Compound & Symmetry & System & Functional & Remark & Result \\
\hline
transition state of the gas-phase ligand exchange Si(CH3)3(N(CH3)2) + SiCl(CH3)3 → SiCl(CH3)2(N(CH3)2) + Si(CH3)4 & - & singlet path, step 1 of 2 & ωB97X-D3(BJ) & - & distance between the Si and C atoms whose bond is broken in the reaction 1.93 angstrom; MBO(Si–C) for the bond broken during the reaction 0.94; distance between the Si and Cl atoms whose bond is broken in the reaction 2.64 angstrom; MBO(Si–Cl) for the bond broken during the reaction 0.46; silicon–chlorine distance for the bond that the reaction forms 3.78 angstrom; Mayer bond order for the silicon–chlorine bond established in the course of the reaction 0.05 \\
non-crystalline In–Ga–Zn oxide with [In]:[Ga]:[Zn] = 5:1:3 & - & O atom (bonded to 1 Ga and 3 Zn; 3.06 Å from the defect) at an O vacancy holding one H (charge -1; as H on metal; the missing O was bonded to 4 In; nearest metals In at 1.7 Å, In at 1.8 Å, In at 2.2 Å, In at 2.4 Å and Zn at 3.2 Å) & r²SCAN & such values missed their lab check; a learned potential made the glass; it may ionize in a larger cell; metals trap two of the electrons, and in HSE06 such forms are almost never as stable as charge +1 & C_Q (e²qQ/h) of ¹⁷O -1.48 MHz; asymmetry parameter of the nuclear quadrupole interaction 0.84 \\
orthorhombic silicon carbodiimide nitride & Aea2 & cadmium-for-silicon substitution (CdSi), with chemical potentials relative to the elements of -0.08 eV for Cd and -2.98 eV for Si & r²SCAN with HSE06 band edges & the host itself is unstable; the chemical potentials are unsure; not converged with the cell's size; an unsure finite-size correction; not checked against measurements & energy of formation for net charge -4 with the electron chemical potential at the VBM 18.16 eV \\
magnesium oxide & - & bismuth-for-magnesium substitution (BiMg), charge +1 & PBEsol (partly with r²SCAN force constants) + T-matrix & not checked against measurements; the defect's scattering is probably a little low; a charged defect's resonance can depend on the cell's size & ν$_{res}$, lowest resonant scattering frequency of phonons, sharp or broad, from phase shifts 3.2 THz \\
a Ga vacancy near the interface of Si3N4 on the polar faces of Al0.25Ga0.75N & - & 3.2 Å into the Al0.25Ga0.75N from interface 1, the metal face, (0001), of Al0.25Ga0.75N against Si3N4, at a site bonded to 4 N, Fermi level at the VBM of Al0.25Ga0.75N, against α-Ga & HSE & one site in one model; a hybrid's energy for a metal is a doubtful reference; not checked against measurements & ΔE$_f$, charge state 0 7.36 eV; ΔE$_f$, charge state -1 8.97 eV; ΔE$_f$, charge state -2 10.88 eV; ΔE$_f$, charge state -3 13.26 eV \\
bilayer of BiTeI (Te-Bi-I from the bottom) midway between AbC AbC and AbC BcA stacking & - & sites lettered from the bottom, anions in capitals & rev-vdW-DF2 & not checked against measurements & out-of-plane potential difference (top minus bottom, in vacuum) -773.0 mV \\
gaseous AlMe2(PH3) & - & name: dimethyl(phosphine)aluminium & r²SCAN-D4//ωB97X-D3(BJ) & not checked against measurements; another form is lower in this method & adiabatic electron affinity (anion is a weakly bound complex of fragments) 0.35 eV; vertical detachment energy of the anion (weakly bound fragments) 1.08 eV \\
the reaction Cu(P(CH3)3)(acac)(g) + 1/2 [Al(N(CH3)2)3]2(g) → Cu(s) + Al(N(CH3)2)2(acac)(g) + P(CH3)3(g) + CH3NCH2(g) + 1/2 H2(g) & - & acac: acetylacetonate & r²SCAN+rVV10//rev-vdW-DF2 & this method missed its lab check, putting depositions too far uphill & electronic energy change of the reaction, ΔE 0.31 eV; free energy of reaction, ΔG$_r$, at 200 °C and a partial pressure of 1 bar for each gas -1.38 eV; free energy of reaction, ΔG$_r$, at 300 °C and a partial pressure of 1 bar for each gas -1.68 eV; free energy of reaction, ΔG$_r$, at 400 °C and a partial pressure of 1 bar for each gas -1.98 eV \\
P-O bond-breaking step in PSG wet etching by aqueous H$_3$PO$_4$ (cluster model PO(OH)$_2$-OPO(OH)$_2$) & - & 3 further explicit waters, etchant at 1 mol/L, associative path & r²SCAN-D4/SMD//B3LYP-D4 & this method missed its lab check & ΔG$_{RC}$ relative to isolated reactants (T = 25 °C) -42.1 kJ/mol; Gibbs energy of activation for TS1 measured from the separated reactants (P-O formation and H transfer, 25 °C) 67.8 kJ/mol; ΔG of the adduct intermediate with respect to the separate reactants at 25 °C 63.5 kJ/mol; ΔG(TS2, P–O cleavage + H transfer) vs. separated reactants at 25 °C 57.6 kJ/mol; Gibbs free energy of the product complex relative to the separated reactants at 25 °C -35.4 kJ/mol \\
N vacancy near the interface of pseudomorphic Al$_{0.5}$Ga$_{0.5}$N on GaN(0001) & - & 1.5 Å into the Al0.5Ga0.5N from interface 2, the N face, (000-1), of GaN against Al0.5Ga0.5N, at a site bonded to 2 Al + 2 Ga & HSE & one site in one model & M$_{tot}$ (spin) for charge state +3 0.00 Bohr magnetons; shortest interatomic distance across the vacant site, Al-Ga, for charge state q = +3 3.97 angstrom \\
reaction Co(Me-amd)2* → Co(Me-amd)* + Me-amd* on Co/Si-terminated CoSi2(110) & - & Me-amd: N,N'-dimethylacetamidinate & harmonic transition-state theory on rev-vdW-DF2 & this method missed its lab check on barriers; DFT didn't follow the whole path & log10 of the forward rate coefficient in s⁻¹ at 200 °C 7.1; log10 of the forward rate coefficient in s⁻¹ at 300 °C 8.1; log10 of the forward rate coefficient in s⁻¹ at 400 °C 8.7; log10 of the reverse rate constant in s⁻¹ at 300 °C, per site at unit coverages -15.1; log10 of the reactive sticking coefficient at 300 °C 0.0 \\
interstitial O near the SiO$_2$/4H-SiC interfaces on both polar faces & - & 3.9 Å into the amorphous SiO2 from interface 2, the C face, (000-1), of 4H-SiC against SiO2, bonded to 2 Si at charge 0, bonded to 2 Si at charge -2 & HSE & one site in one model; its rebonding leaves an atom further out short of a bond; the defect moves or rebonds away from this site; its depth differs with its charge & M$_{tot}$ (spin) for charge state -2 0.00 Bohr magnetons; nearest-neighbor distance of the O atom, to Si, charge state -2 1.613 angstrom; Q(O) from IAO analysis, charge state -2 -0.93 e \\
tetragonal zirconium trialuminide & I4/mmm & D023 structure, in shear on (010) along [100], other stresses relaxed & RPBE & not checked against measurements & engineering shear strain γ$_m$ corresponding to the stress maximum 26 % \\
the aqueous cleavage of the Zn-O bond of Zn(OH)(H2O)2-OSn(OH)3 (a cluster model of an oxide of In, Ga, Zn or Sn, such as IGZO or ITO) by H2O2 (keeping its O-O bond) & - & 3 further explicit waters, etchant at 1 mol/L, a path on which the metal first binds the new group & PBE0-D3(BJ)/SMD//B3LYP-D4 & this method missed its lab check; the metal has fewer neighbors than in many solids, so may react far more easily than its film; the metal may hold too few waters; ωB97M-V's barriers on metals are below measured ones; forms with a further bridge, which can be much lower, were left out & Gibbs energy of activation at 25 °C taken as the largest increase from the reactants or any preceding minimum 43.8 kJ/mol; log10 of the per-bond transition state theory rate in s⁻¹ at 25 °C in 1 M etchant 5.1 \\
wurtzite GaN & P63mc & Cd on Ga's site next to interstitial Ga, charge +2, atom: Ga with 4 N at 1.85 to 2.06 Å, 1 Cd at 2.40 Å and 3 Ga at 2.55 to 2.66 Å, part of the defect & r²SCAN ΔSCF & such values missed their lab check, which had only other elements & binding-energy shift of the Ga 2p photoemission peak from its position in the defect-free material 1.76 eV; initial-state contribution to the Ga 2p core-level shift relative to the perfect crystal 1.94 eV; core-hole screening component of the gallium 2p XPS chemical shift vs. the defect-free crystal -0.18 eV \\
amorphous gallium zinc oxide with an atomic Ga:Zn ratio of 2:1 & - & Ga atom (bonded to 4 O; 3.57 Å from the defect) at an O vacancy holding one H (charge +1; as H on metal; the missing O was bonded to 2 Ga and 1 Zn; nearest metals Ga at 1.7 Å, Zn at 1.8 Å, Ga at 3.0 Å, Zn at 3.3 Å and Ga at 3.5 Å) & LAK on r²SCAN geometries & such values missed their lab check; a learned potential made the glass & ⁷¹Ga quadrupolar coupling constant C_Q -6.7 MHz \\
reaction MoO$_2$Br$_2$* + Al* → MoO$_2$Br* + AlBr* on Mo(321) precovered with 5.4 Al per nm² & - & 1.11 nm² cell & RPBE//rev-vdW-DF2 & - & TS energy shift, covered minus clean surface, gas-referenced 1.46 eV \\
InGaZnO$_4$ with an amorphous structure & - & O atom (neighbours Ga at 1.79 Å (which has 3 O), Zn at 1.93 Å (4 O), Zn at 2.08 Å (3 O); 2.2 Å from the defect) at an O vacancy holding one H (charge 0; as H on metal; the missing O was bonded to 2 Ga and 2 Zn; nearest metals Zn at 1.7 Å, Zn at 2.0 Å, Ga at 2.2 Å, Ga at 2.4 Å and Zn at 3.4 Å) & HSE06 on r²SCAN geometries & not checked against measurements; a learned potential made the glass; this form is never the stable one in HSE06 & isotropic component of the ¹⁷O hyperfine tensor -34.0 MHz; principal ¹⁷O hyperfine coupling constant of smallest magnitude -18.5 MHz; intermediate-magnitude principal component of the oxygen-17 hyperfine interaction -19.5 MHz; ¹⁷O hyperfine tensor eigenvalue of greatest magnitude -63.8 MHz \\
HMe-amd adsorbed on Ni/Si-terminated NiSi(010) (axes b < a < c) & - & HMe-amd: N,N'-dimethylacetamidine & rev-vdW-DF2 & - & d(N_ads–Si_surf), shortest 1.77 angstrom; d(C_ads–Si_surf), shortest 2.02 angstrom; d(N_ads–Ni_surf), shortest 2.08 angstrom; length of the longest C-N bond within the adsorbed species 1.52 angstrom; carbon–carbon bond length in the adsorbate 1.53 angstrom \\
Sb_6 cluster on a 1T-PtSe$_2$ monolayer & - & lowest flat-lying form & r²SCAN+rVV10 & the flat form isn't level & closest Sb···Sb contact within the cluster 2.67 angstrom; shortest adsorbate–Se(surface) distance 2.94 angstrom; net Bader charge of the cluster 0.32 e; μ$_{spin}$(cluster), Hirshfeld 0.2 Bohr magnetons; energy to detach the cluster from the support with its shape held frozen (positive if bound) 1.37 eV \\
gaseous MoO(EtCp)2 & - & - & ωB97X-D3(BJ) & - & total dipole moment 2.46 D \\
bare Pt(111) surface & - & reaction N2H4 → NHNH2* + H* (dissociative adsorption), 1.07 nm² cell & r²SCAN+rVV10 & this method missed its lab check on barriers; its electronic state is in doubt & E$_a$ from the adsorbed state 0.84 eV; apparent activation energy (TS relative to the separated reactants) -0.86 eV; reverse barrier height E$_b$,rev 0.55 eV \\
bare Ru(0001) surface & - & band of the C-H stretch of CH3 bonded to C (the lower in wavenumber of 2 such; 2 modes per cell) at the reacting site after the step SiH3(NiPr2) → SiH3* + NiPr2*, 1.0 nm² cell & r²SCAN+rVV10 & such values missed their lab check in r2SCAN+rVV10; the product may have lower forms & harmonic wavenumber of the lowest mode in the band 2866 1/cm; harmonic wave number of the uppermost mode in the band 2878 1/cm \\
V_Ga–H complex near the a-HfO$_2$/a-InGaZnO$_4$ interface & - & 1.0 Å into the amorphous InGaZnO4 from interface 1 & r²SCAN & one site in one model; includes a wider rearrangement of the stack; the defect moves or rebonds away from this site; not checked against measurements & binding energy of H relative to a free H atom (positive if bound), Fermi level at the CBM of amorphous InGaZnO$_4$ 4.15 eV \\
homogeneous gas reaction Ta(CH$_3$)$_3$Cl$_2$ + SiF$_2$ → Ta(SiF$_2$CH$_3$)(CH$_3$)$_2$Cl$_2$ (bond insertion) & - & - & r²SCAN-D4//ωB97X-D3(BJ) & the same calculation in ωB97M-V missed its lab check on transition metals' reaction enthalpies & enthalpy change of the reaction at 298 K -162.8 kJ/mol \\
gas-phase formation of Al(OH)$_3$ and HCl from Al(OH)$_2$Cl and H$_2$O by protonolysis & - & - & collision-limit rate theory on ωB97M-V//ωB97X-D3(BJ) & this method missed its lab check on rates; no saddle was found, and the real rate may be far lower & upper limit to log₁₀ k at 100 °C (high-pressure limit, k in cm³ molecule⁻¹ s⁻¹) -13.0; upper limit to log₁₀ k at 200 °C (high-pressure limit, k in cm³ molecule⁻¹ s⁻¹) -12.4; upper limit to log₁₀ k at 300 °C (high-pressure limit, k in cm³ molecule⁻¹ s⁻¹) -11.9; upper limit to log₁₀ k at 400 °C (high-pressure limit, k in cm³ molecule⁻¹ s⁻¹) -11.6 \\
aluminum nitride & - & ruthenium-for-aluminum substitution (RuAl), charge 0, spin 1/2, about C1 symmetry, nucleus: Al with 4 N at 1.88 to 1.90 Å, 3.13 Å from the atom with the most spin & DD-PBE0 on HSE06 geometries & - & ²⁷Al quadrupolar coupling constant -1.69 MHz; site spin magnetisation (Voronoi-cell integration) 0.002 electrons \\
initially bare Si(100), with buckled dimers (p(2×2)), then modified (added HBr: 6.8 per nm²) & - & recoil ejection of SiHBr2 from the surface, kick along the outward normal to the group SiHBr2 as a whole, which has 1 Si-Si bond to the surface and whose Si lies 1.29 Å below the highest atom, 1.18 nm² cell at 0 K, one trajectory after a recoil of 3.642 eV & r²SCAN molecular dynamics & - & maximum restoring force on SiHBr$_2$ 1.98 eV/Å; outward normal displacement Δz of SiHBr$_2$ at the force maximum 1.50 angstrom; polar emission angle of SiHBr$_2$ on clearing the surface 37 degrees; lateral kinetic energy of SiHBr$_2$ as it clears the surface 0.03 eV; internal kinetic energy E$_{kin}$,int of SiHBr$_2$ on clearing the surface 0.06 eV; lattice kinetic energy as the departing SiHBr$_2$ clears the slab 0.64 eV \\
CaF2(111) & - & reaction Ca(HCOO)* + F* → Ca vacancy + CaF(HCOO)(g) at a top Ca atom (originally bonded to 7 F), 1.52 nm² cell & r²SCAN+rVV10 & not checked against measurements & ΔE$_{des}$ of the etch product 5.98 eV \\
corundum (alumina) & - & defect pair of a fluorine-for-oxygen substitution and a nitrogen-for-oxygen substitution (FO–NO), charge -1, spin 1/2, about C1 symmetry, nucleus: Al with 5 O at 1.87 to 2.11 Å, with the most spin & HSE & this charge is never the stable one & ²⁷Al quadrupolar coupling constant -8.52 MHz; nuclear quadrupole coupling asymmetry η 0.56; site spin magnetisation (Voronoi-cell integration) 0.418 electrons; PAW-sphere s spin population of the atom 0.167 electrons; p-orbital spin population in the atom's PAW sphere 0.085 electrons; integrated d spin density inside the atomic PAW sphere 0.009 electrons \\
non-crystalline In–Ga–Zn oxide with [In]:[Ga]:[Zn] = 1:3:2 & - & hydroxyl's O at interstitial H (charge -1; with two electrons trapped on metals) & LAK ΔSCF on r²SCAN geometries & a learned potential made the glass; some sites may ionize in a larger cell; some sites include a lasting rearrangement of the glass; most sites are probably less stable than at charge +1 & dispersion (1 s.d.) of oxygen 1s core-level shifts among 33 sites 0.49 eV \\
Mo_Ru at the RuAl(110)/α-quartz SiO$_2$(0001) coincidence interface with O-terminated SiO$_2$ & - & one solute atom per 1.26 nm², matched at 10:6 surface cells, rotated by 0°, SiO2 strained by 1.1% and -1% & GGA-PBEsol & the same calculation in r2SCAN missed its lab check; an idealized interface, with no sites tried inside the SiO2; the partner has distorted; the interface was relaxed in a higher electronic state; the conductor would break within itself first; the fracture surfaces are metastable; the bare oxygen-rich face may have a lower form & effect of solute on work of separation, per solute atom, Rice-Wang (positive = cohesion-enhancing, negative = embrittling), RuAl-side fracture surface carrying the solute 0.24 eV \\